{"compound": "Ba2PdPt2", "space_group": "C2/c", "method": "DFT (r2SCAN)", "5p orbital population per Ba atom (occupied states)": 6.0, "centroid of the occupied Ba 5p PDOS (E_F = 0) [eV]": -13.53, "4d orbital population per Pd atom (occupied states)": 9.5, "centroid of the occupied Pd 4d PDOS (E_F = 0) [eV]": -2.31, "5d orbital population per Pt atom (occupied states)": 9.3, "centroid of the occupied Pt 5d PDOS (E_F = 0) [eV]": -2.62}
{"compound": "monoclinic Nb2NiSe2S4", "space_group": "C2/m", "method": "r2SCAN+rVV10", "3d orbital population per Ni atom (occupied states)": 8.7, "centroid of the occupied Ni 3d PDOS (E_F = 0) [eV]": -2.16, "4d orbital population per Nb atom (occupied states)": 4.0, "4p orbital population per Se atom (occupied states)": 4.3, "centroid of the occupied Se 4p PDOS (E_F = 0) [eV]": -2.86, "3p orbital population per S atom (occupied states)": 4.4}
{"compound": "monoclinic Ti4W2In3C3", "space_group": "C2/c", "method": "DFT (r2SCAN)", "5p orbital population per In atom (occupied states)": 2.3, "centroid of the occupied In 5p PDOS (E_F = 0) [eV]": -3.56, "2p orbital population per C atom (occupied states)": 3.3, "centroid of the occupied C 2p PDOS (E_F = 0) [eV]": -4.73}
{"compound": "tetragonal ZnCrN2", "space_group": "I-42d", "method": "DFT (r2SCAN)", "3d orbital population per Zn atom (occupied states)": 9.9, "centroid of the occupied Zn 3d PDOS (E_F = 0) [eV]": -7.03, "3d orbital population per Cr atom (occupied states)": 4.3, "centroid of the occupied Cr 3d PDOS (E_F = 0) [eV]": -3.49, "2p orbital population per N atom (occupied states)": 4.4, "centroid of the occupied N 2p PDOS (E_F = 0) [eV]": -4.35}
{"compound": "hexagonal HfRh3Ge2", "space_group": "P6_3/mmc", "method": "DFT (r2SCAN)", "5d orbital population per Hf atom (occupied states)": 2.8, "centroid of the occupied Hf 5d PDOS (E_F = 0) [eV]": -3.18, "4d orbital population per Rh atom (occupied states)": 8.3, "centroid of the occupied Rh 4d PDOS (E_F = 0) [eV]": -3.27, "4s orbital population per Ge atom (occupied states)": 1.3, "centroid of the occupied Ge 4s PDOS (E_F = 0) [eV]": -9.92}
{"compound": "orthorhombic C6H6AgClO4", "space_group": "Cmcm", "method": "r2SCAN+rVV10", "4d orbital population per Ag atom (occupied states)": 9.9, "occupied Ag 4d band centre relative to the VBM [eV]": -1.82, "1s orbital population per H atom (occupied states)": 0.7, "occupied H 1s band centre relative to the VBM [eV]": -5.40, "2p orbital population per C atom (occupied states)": 2.9, "occupied C 2p band centre relative to the VBM [eV]": -4.31}
{"compound": "RaHCl3", "space_group": "P21/c", "method": "r2SCAN+rVV10", "1s orbital population per H atom (occupied states)": 0.5, "occupied H 1s band centre relative to the VBM [eV]": -5.15, "3p orbital population per Cl atom (occupied states)": 5.7, "occupied Cl 3p band centre relative to the VBM [eV]": -1.11}
{"compound": "orthorhombic Ba6Zn2Al", "space_group": "Immm", "method": "DFT (r2SCAN)", "5p orbital population per Ba atom (occupied states)": 6.0, "centroid of the occupied Ba 5p PDOS (E_F = 0) [eV]": -14.43, "3d orbital population per Zn atom (occupied states)": 10, "centroid of the occupied Zn 3d PDOS (E_F = 0) [eV]": -7.25, "3p orbital population per Al atom (occupied states)": 3.4, "centroid of the occupied Al 3p PDOS (E_F = 0) [eV]": -0.74}
{"compound": "RbKIn2Te4", "space_group": "I422", "method": "r2SCAN+rVV10", "4p orbital population per Rb atom (occupied states)": 6.0, "occupied Rb 4p band centre relative to the VBM [eV]": -10.87, "3p orbital population per K atom (occupied states)": 6.0, "occupied K 3p band centre relative to the VBM [eV]": -13.89, "5s orbital population per In atom (occupied states)": 1.1, "occupied In 5s band centre relative to the VBM [eV]": -5.37}
{"compound": "monoclinic Ca2Ti6O11N2", "space_group": "Cm", "method": "DFT (r2SCAN)", "3d orbital population per Ti atom (occupied states)": 2.0, "occupied Ti 3d band centre relative to the VBM [eV]": -3.26, "2p orbital population per O atom (occupied states)": 5.0, "occupied O 2p band centre relative to the VBM [eV]": -2.91, "2p orbital population per N atom (occupied states)": 4.1, "occupied N 2p band centre relative to the VBM [eV]": -1.41}
{"compound": "monoclinic C6H8N2O4S", "space_group": "P2_1/m", "method": "r2SCAN+rVV10", "2p orbital population per C atom (occupied states)": 2.4, "occupied C 2p band centre relative to the VBM [eV]": -5.82, "1s orbital population per H atom (occupied states)": 0.5, "occupied H 1s band centre relative to the VBM [eV]": -7.19, "2p orbital population per O atom (occupied states)": 4.7, "occupied O 2p band centre relative to the VBM [eV]": -3.91}
{"compound": "monoclinic ScPd4In", "space_group": "C2/m", "method": "DFT (r2SCAN)", "5p orbital population per In atom (occupied states)": 2.2, "centroid of the occupied In 5p PDOS (E_F = 0) [eV]": -3.39}